| Compound | System | Functional | Unit-cell parameter a [Å] | Mean distance between the dopant and its 12 nearest neighbours [Å] | per-atom volume change ΔV/V0 [%] |
|---|---|---|---|---|---|
| L12 PtCu3 | substitutional Mg impurity at the Pt site (Mg_{Pt}), 1 of 8 replaced | DFT-r2SCAN | 3.687 | 2.619 | 0.345 |